Simulation summary

formula; case; functional; remark; result
H2O adsorbed on Ru(0001) precovered with 2.9 CH2CHCH2 per nm²; 1.02 nm² cell; RPBE//rev-vdW-DF2; the same calculation in rev-vdW-DF2 missed its lab check on clean surfaces; adsorption energy ΔE_ads (exothermic negative) 0.15 eV
octafluorocyclobutane adsorbed on bare β-Si3N4(0001); coverage 0.67 per nm², intact; r2SCAN+rVV10; "not checked against measurements; the surface is metastable, as it has a lower form; at best metastable, as a reacted form is lower in r2SCAN+rVV10"; adsorbate binding energy Eb (more negative = stronger binding) -0.66 eV
Si-terminated hexagonal MoSi2(10-11) with adsorbed MoBr3; -; optB88-vdW//rev-vdW-DF2; "the same calculation in rev-vdW-DF2 missed its lab check; the surface itself rearranges; some starts fell apart, so it may be short-lived"; "adsorption energy ΔE_ads (exothermic negative) -3.99 eV; formation energy referenced to solid Mo and gas-phase HBr and H2 -3.42 eV"
AlH3(N(CH3)3) adsorbed on the (111) surface of rhodium precovered with 9.9 F per nm²; surface cell area 1.01 nm²; r2SCAN+rVV10//rev-vdW-DF2; "the same calculation in rev-vdW-DF2 missed its lab check on clean surfaces; an adsorbed state may be short-lived; it may split as it lands; the slab's lower magnetic state isn't used"; "adsorption energy ΔE_ads (exothermic negative) -4.29 eV; adsorption energy penalty vs. the clean surface (positive = weaker binding) 0.36 eV"